Calculated properties

## amorphous HfO2 with 6.7 OH per 100 Å² of surface, reaction HfCl4 → HfCl3* + Cl* at a full inhibitor layer of butyltrihydroxysilane (bound by Si(nBu)(OH)3 + OH* → SiC4H11O3* + H2O; 4.2 per nm²), less one molecule per cell,, A = 1.19 nm² per cell
ωB97M-V//r²SCAN+rVV10 results
remark: not checked against measurements; one patch of a glass that a learned potential made; other bonds change too; the inhibitors move aside, over an unknown barrier; the reference layer relaxed to a lower form
reaction energy (from the separated reactants to the adsorbed products): -2.03 eV

## clean W(110) surface, tris(tert-butoxy)(hydroxy)silane adsorbed on a full inhibitor layer of butanethiol (bound by BuSH → C4H9S* + ½ H2; 6.1 per nm²), less one molecule per cell,, supercell area 1.48 nm², p_gas = 10 Pa
transition-state theory on r²SCAN+rVV10 results
remark: not checked against measurements; the reference layer relaxed to a lower form; with estimated vibrations
log10 of the equilibrium fractional coverage by the intact molecule, ignoring reactions (250 °C): -9.4

## clean Mo(110) surface, reaction [C5H14NSi]* + Si(OH)(OtBu)3 → OH* + [C5H14NSi]Si(OtBu)3* (Si(OH)(OtBu)3 = tris(tert-butoxy)(hydroxy)silane) at a full inhibitor layer of (dimethylamino)trimethylsilane (bound by SiMe3(NMe2) → SiC5H14N* + ½ H2; 2.0 per nm²), supercell area 1.54 nm², p_gas = 10 Pa
transition-state theory on optB88-vdW//r²SCAN+rVV10 results
remark: not checked against measurements; from a constrained structure, not a true saddle; with estimated vibrations
log10 of the rate constant of the reaction from the adsorbed state in s⁻¹ (250 °C): -24.4

## amorphous Ta2O5 (4.7 OH/nm²) after O-H* + RuCpEt(CO)2 → O-Ru(C5H5)(CO)2* + C2H6, reaction Ru(C5H5)(CO)2* + H2 → RuH(C5H5)(CO)2* + H* (with that H on an atom that held the fragment, and then RuC7H6O2 leaves to the gas), supercell area 1.27 nm², p_gas = 10 Pa
transition-state theory on r²SCAN+rVV10 results
remark: not checked against measurements; one patch of a glass that a learned potential made; the slab has a lower form
log10 of the rate constant of desorption of the gaseous product in s⁻¹ (250 °C): 9.8
log10 of the reaction probability per collision (250 °C): -13.9

## amorphous SiO2 with 4.1 OH per 100 Å² of surface, reaction O-H* + MoCl5 → O-MoCl4* + HCl at a full inhibitor layer of (dimethylamino)dimethyl(octyl)silane (bound by SiMe2(nOct)(NMe2) + H* → SiC10H23* + C2H7N; 2.8 per nm²), less one molecule per cell,, A = 1.45 nm² per cell
HSE06-D3(BJ)//r²SCAN+rVV10 results
remark: not checked against measurements; one patch of a glass that a learned potential made; the reference layer relaxed to a lower form; the slab has a lower form
transition-state energy (relative to the separated reactants): -0.11 eV
activation barrier (from the adsorbed state): 0.65 eV
shift of the transition-state energy by the inhibitor (inhibited less uninhibited surface, each at its best site): 0.40 eV
reaction energy (from the separated reactants to the adsorbed products): -0.14 eV
reaction energy (from the separated reactants to the separated products): -0.30 eV

## clean Ru(0001) surface, reaction Hf(NMe2)4 → C8H23HfN4* + H* (by C-H scission; Hf(NMe2)4 = tetrakis(dimethylamido)hafnium) at a full inhibitor layer of CF3C2H4SH (bound by CF3C2H4SH → C3H4SF3* + ½ H2; 5.7 per nm²), less one molecule per cell,, supercell area 1.57 nm², p_gas = 10 Pa
transition-state theory on r²SCAN+rVV10 results
remark: not checked against measurements; a product has no bond to the surface, and might desorb; an unconfirmed saddle; assumes that the H is carried off; the reference layer relaxed to a lower form; with estimated vibrations
log10 of the net rate per site in s⁻¹, ignoring competing reactions (150 °C): -18.6
log10 of the net rate per site in s⁻¹, ignoring competing reactions (250 °C): -16.3
log10 of the net rate per site in s⁻¹, ignoring competing reactions (350 °C): -14.8

## clean Rh(111) surface, reaction Ru(EtCp)2 → C14H17Ru* + H* (by C-H scission; Ru(EtCp)2 = bis(ethylcyclopentadienyl)ruthenium) at a full inhibitor layer of butanethiol (bound by BuSH → C4H9S* + ½ H2; 7.0 per nm²), supercell area 0.99 nm², p_gas = 10 Pa
transition-state theory on rev-vdW-DF2//r²SCAN+rVV10 results
remark: not checked against measurements; a surface atom is drawn up, over an unknown barrier; from a constrained structure, not a true saddle; its electronic state is in doubt; r2SCAN+rVV10's magnetism here may be an artefact; with estimated vibrations
log10 of the rate constant of the reaction from the adsorbed state in s⁻¹ (250 °C): -36.4

## amorphous Al2O3 with 7.2 OH per nm², MoO2Cl2 adsorbed on a full inhibitor layer of pinacolborane (bound by HBpin + H* → BC6H12O2* + H2; 2.7 per nm²), 1.11 nm² cell, gas at 10 Pa
transition-state theory on rev-vdW-DF2//r²SCAN+rVV10 results
remark: not checked against measurements; one patch of a glass that a learned potential made; the slab has a lower form; with estimated vibrations
log10 of the equilibrium fractional coverage by the intact molecule, ignoring reactions (400 °C): -9.6

## bare Pt(111), reaction HfCp(NMe2)3 → Hf(C5H5)(NMe2)2* + NMe2* (HfCp(NMe2)3 = (cyclopentadienyl)tris(dimethylamido)hafnium), 1.07 nm² cell
optB88-vdW//r²SCAN+rVV10 results
remark: not checked against measurements; its electronic state is in doubt; other bonds change too
reaction energy (from the separated reactants to the adsorbed products): -2.66 eV

## bare C54-TiSi2(001) slab, H2O adsorbed on a full inhibitor layer of 3-hexyne (bound by hexyne → C6H9* + H*; 2.6 per nm²), supercell area 1.57 nm², p_gas = 10 Pa
transition-state theory on rev-vdW-DF2//r²SCAN+rVV10 results
remark: r2SCAN+rVV10 missed its lab check on layers' densities and losses; the slab has a lower form
log10 of the equilibrium fractional coverage by the intact molecule, ignoring reactions (250 °C): -10.0

## clean Cu(111) surface, reaction Hf(NMe2)4 → Hf(NMe2)3* + NMe2* (Hf(NMe2)4 = tetrakis(dimethylamido)hafnium) at a full inhibitor layer of isopropanol (bound by iPrOH → C3H7O* + ½ H2; 3.4 per nm²), supercell area 1.48 nm², p_gas = 10 Pa
transition-state theory on optB88-vdW//r²SCAN+rVV10 results
remark: not checked against measurements; from a constrained structure, not a true saddle; the inhibitors move aside, over an unknown barrier; with estimated vibrations
log10 of the rate constant of the reaction from the adsorbed state in s⁻¹ (250 °C): -12.7

## a-Si3N4 with 4.3 NH2/nm² and 4.3 NH/nm², bis(ethylcyclopentadienyl)ruthenium adsorbed on a full inhibitor layer of 1,2-ethanedithiol (bound by ethanedithiol + NH2* → C2H5S2* + NH3; 3.4 per nm²), A = 1.16 nm² per cell
r²SCAN+rVV10 results
remark: crowded by its periodic images; one patch of a glass that a learned potential made; the reference layer relaxed to a lower form; the slab has a lower form
shortest distance from the molecule's H to an inhibitor's S: 2.77 Å
height of the precursor's Ru above the undisturbed layer's top heavy atom: 3.0 Å
net Bader charge of the adsorbed molecule: -0.01 e

## pristine TiN(100), reaction [C2H3O2]* + Mo(CO)6 → [C2H3O2]Mo(CO)5* + CO at a full inhibitor layer of acetic acid (bound by AcOH → C2H3O2* + ½ H2; 5.6 per nm²), less one molecule per cell,, A = 1.78 nm² per cell
rev-vdW-DF2//r²SCAN+rVV10 results
remark: not checked against measurements
transition-state energy (relative to the separated reactants): 0.73 eV
activation barrier (from the adsorbed state): 1.43 eV

## adsorbate-free TiN(100) versus a-Si3N4 with coverages of 4.3 NH2 nm⁻² and 4.3 NH nm⁻², initial uptake of bis(N,N'-diisopropylacetamidinato)manganese with no inhibitor, under 10 Pa of precursor
transition-state theory on rev-vdW-DF2//r²SCAN+rVV10 (no better than guessing on published processes) results
remark: this method missed its lab check on sticking probabilities; first steps on ideal surfaces, not a film's selectivity; one patch of a glass that a learned potential made; the limits are for a further step that takes 1 s or no time; the slab has a lower form; this approach missed its lab check on selectivity; uptake on Si3N4 may be too high; uptake on TiN(100) may be too high
lower limit of log10 of the uptake rate on TiN(100) over that on Si3N4 (350 °C): 0.4
upper limit of log10 of the uptake rate on TiN(100) over that on Si3N4 (350 °C): 2.1

## amorphous TiO2 at an OH density of 4.1 per nm² on which Mo(cht)(CO)3 has bound as O-Mo(CO)3(cht·H)* by taking H from a surface O-H*, reaction Mo(CO)3(cht·H)* + H2 → Mo(CO)2(cht·H)(H2)* + CO, A = 1.46 nm² per cell
optB88-vdW//r²SCAN+rVV10 results
remark: not checked against measurements; one patch of a glass that a learned potential made
reaction energy (from the separated reactants to the adsorbed products): 0.70 eV
reaction energy (from the separated reactants to the separated products): 1.07 eV
desorption energy of the gaseous product: 0.38 eV

## Si(100)-(2×1):H with one H per dimer atom, reaction Si-H* + MoO2(acac)2 → Si-MoO2(acac)* + Hacac (MoO2(acac)2 = bis(acetylacetonato)dioxomolybdenum), A = 2.36 nm² per cell
r²SCAN+rVV10 results
H-O distance at the transition state (a bond that the reaction forms): 1.20 Å
Mo-Si distance at the transition state (a bond that the reaction forms): 3.14 Å
Si-H distance at the transition state (a bond that the reaction breaks): 1.84 Å
lower bound on the transition state's imaginary frequency: 1041 cm-1